First-principles data

crystal & symmetry & functional & remark & incompressibility [GPa] \\
\hline
monoclinic Cr4 Fe1 & C2/m, no. 12 & MACE-MPA-0 (machine-learned potential) & - & 203 \\
monoclinic As1 Sb2 Te6 Tl3 & C2/m, no. 12 & SevenNet-l3i5 (machine-learned potential) & - & 28 \\
Fe3CoSn4 & Im-3m & SevenNet-0 (machine-learned potential) & not the ground state & 153 \\
orthorhombic Al1 N1 Zr3 & Cmcm, no. 63 & PET-OMAD-S (machine-learned potential) & - & 124 \\
orthorhombic Al2 Co3 Ga2 Ir1 & Pmmm, no. 47 & r²SCAN & - & 192 \\
Cs2Ca2H2Cl3F & Fmmm & PET-MAD-S 1.6 (machine-learned potential) & - & 30 \\
hexagonal As2 Cu1 Zr6 & P-62m, no. 189 & PBEsol & - & 132 \\
cubic Be1 Hg3 Te4 & P-43m, no. 215 & PBEsol & - & 46 \\
rhombohedral Au2 Sb1 Te1 & R-3m, no. 166 & PBEsol & - & 97 \\
orthorhombic Bi4 Cd1 Hf4 Mg3 & Amm2, no. 38 & PET-OMat-S (machine-learned potential) & - & 60 \\
LaIr4Ge6 & I-42m & PET-OMat-S (machine-learned potential) & - & 142 \\
hexagonal As2 Ti6 Zn1 & P-62m, no. 189 & PBEsol & - & 143 \\
monoclinic Cd5 S5 Se1 Zn1 & P2, no. 3 & r²SCAN & - & 61 \\
BaSrCuSi2O7 & P21 & r²SCAN & - & 94 \\
tetragonal Ag2 B1 In1 S4 & I-4, no. 82 & SevenNet-l3i5 (machine-learned potential) & - & 65 \\
tetragonal Be1 Na2 Se4 Sn1 & I-42m, no. 121 & PBEsol & - & 37 \\
Mg4La2IrRh & Amm2 & PET-OMAD-S (machine-learned potential) & - & 60 \\
monoclinic Cs2 K1 Rb1 Se4 Te2 & Cm, no. 8 & PET-OMAD-S (machine-learned potential) & - & 18 \\
monoclinic Co2 Ga3 La3 & C2/m, no. 12 & PBEsol & - & 71 \\
ScHfZn2 & Fm-3m & PET-OMAD-S (machine-learned potential) & - & 96 \\
Hf2Zr2C & C2/m & PET-OMAD-S (machine-learned potential) & - & 105 \\
cubic Ag1 Al1 Hf1 Pd1 & F-43m, no. 216 & PBEsol & - & 153 \\
hexagonal Co1 Fe1 Ge3 Mn3 & P6322, no. 182 & MACE-MPA-0 (machine-learned potential) & - & 107 \\
triclinic P1 Se4 Y1 & P-1, no. 2 & rVV10 & - & 23 \\
PtPd4Bi & C2/m & PET-MAD-S 1.6 (machine-learned potential) & - & 150 \\
Ag8AlGa5 & Pm & PET-MAD-S 1.6 (machine-learned potential) & - & 77 \\
monoclinic Ag7 Au2 Ga2 & C2/m, no. 12 & PET-MAD-S 1.6 (machine-learned potential) & - & 84 \\
monoclinic Ge1 Pt1 S2 Se1 & C2/m, no. 12 & rVV10 & - & 32 \\
tetragonal Ag1 Li1 Ni4 Zr4 & P4/m, no. 83 & SevenNet-l3i5 (machine-learned potential) & - & 122 \\
Mo2Si3C5 & Imm2 & PET-MAD-S 1.6 (machine-learned potential) & - & 197 \\
orthorhombic Bi1 P1 Sr2 Zn1 & Cmc21, no. 36 & MACE-MPA-0+D3(BJ) (machine-learned potential) & - & 42 \\
cubic Ba1 In2 O4 & Fd-3m, no. 227 & r²SCAN & - & 122 \\